Computed values

formula & symmetry & theory & result \\
\hline
Mn2SnF6 & C2/m & r²SCAN+U & density of states effective mass for electrons 2.1 m0; effective conduction band density of states (300 K) 7.4e+19 per cm³; splitting between the lowest CB and the next like-spin CB 1.22 eV; hole effective mass mh* 2.9 m0; density of states effective mass of holes 4.4 m0; effective valence band density of states (300 K) 2.3e+20 per cm³ \\
Rb3ZnBr5 & Pnma & r²SCAN+rVV10 & density of states effective mass for electrons 0.38 m0; effective conduction band density of states (300 K) 5.8e+18 per cm³; splitting between the lowest and second-lowest conduction bands 0.73 eV; hole effective mass mh* 5.1 m0; density of states effective mass of holes 4.5 m0; effective valence band density of states (300 K) 2.4e+20 per cm³ \\
BPSe4 & P222 & r²SCAN+rVV10 & density of states effective mass for electrons 2.1 m0; effective conduction band density of states (300 K) 7.5e+19 per cm³; splitting between the lowest and second-lowest conduction bands 0.20 eV; hole effective mass mh* 1.3 m0; density of states effective mass of holes 2.2 m0; effective valence band density of states (300 K) 8.2e+19 per cm³ \\
SrIn2NpBr8 & P2/m & r²SCAN+rVV10 & density of states effective mass for electrons 13 m0; effective conduction band density of states (300 K) 1.2e+21 per cm³; splitting between the lowest CB and the next like-spin CB 0.00 eV; hole effective mass mh* 3.9 m0; density of states effective mass of holes 4.3 m0; effective valence band density of states (300 K) 2.3e+20 per cm³ \\
Li2CaNbF8 & I-4 & r2SCAN & density of states effective mass for electrons 7.4 m0; effective conduction band density of states (300 K) 5e+20 per cm³; splitting between the lowest CB and the next like-spin CB 1.03 eV; energy distance to the bottom of the conduction band of opposite spin 0.61 eV; density of states effective mass of holes 24 m0; effective valence band density of states (300 K) 2.9e+21 per cm³ \\
Rb2KF3 & Immm & r2SCAN & density of states effective mass for electrons 0.50 m0; effective conduction band density of states (300 K) 8.9e+18 per cm³; splitting between the lowest and second-lowest conduction bands 2.27 eV; hole effective mass mh* 4.2 m0; density of states effective mass of holes 18 m0; effective valence band density of states (300 K) 2e+21 per cm³ \\
BaRu(AsO4)2 & P-3 & r2SCAN & density of states effective mass for electrons 5.2 m0; effective conduction band density of states (300 K) 3e+20 per cm³; splitting between the lowest CB and the next like-spin CB 0.32 eV; energy distance to the bottom of the conduction band of opposite spin 1.99 eV; hole effective mass mh* 8.1 m0; density of states effective mass of holes 7.7 m0 \\
Rb2UHfO6 & Fm-3m & r2SCAN & density of states effective mass for electrons 45 m0; effective conduction band density of states (300 K) 7.5e+21 per cm³; splitting between the lowest and second-lowest conduction bands 0.49 eV; hole effective mass mh* 2.8 m0; density of states effective mass of holes 22 m0; effective valence band density of states (300 K) 2.6e+21 per cm³ \\
beta-chromium orthophosphate & Cmcm & r²SCAN+U & density of states effective mass for electrons 6.6 m0; effective conduction band density of states (300 K) 4.2e+20 per cm³; splitting between the lowest CB and the next like-spin CB 0.00 eV; hole effective mass mh* 7.1 m0; density of states effective mass of holes 9.9 m0; effective valence band density of states (300 K) 7.8e+20 per cm³ \\
NaLiNb2Se4 & P-3m1 & r2SCAN & density of states effective mass for electrons 2.1 m0; effective conduction band density of states (300 K) 7.6e+19 per cm³; splitting between the lowest and second-lowest conduction bands 0.52 eV; hole effective mass mh* 0.70 m0; density of states effective mass of holes 0.69 m0; effective valence band density of states (300 K) 1.4e+19 per cm³ \\
CsCdCmTe3 & Cmcm & r²SCAN+rVV10 & density of states effective mass for electrons 8.8 m0; effective conduction band density of states (300 K) 6.6e+20 per cm³; splitting between the lowest CB and the next like-spin CB 0.00 eV; hole effective mass mh* 0.62 m0; density of states effective mass of holes 0.95 m0; effective valence band density of states (300 K) 2.3e+19 per cm³ \\
CaEuH2Cl2 & P4mm & r2SCAN & density of states effective mass for electrons 0.45 m0; effective conduction band density of states (300 K) 7.7e+18 per cm³; splitting between the lowest CB and the next like-spin CB 1.03 eV; energy distance to the bottom of the conduction band of opposite spin 0.20 eV; density of states effective mass of holes 36 m0; effective valence band density of states (300 K) 5.5e+21 per cm³ \\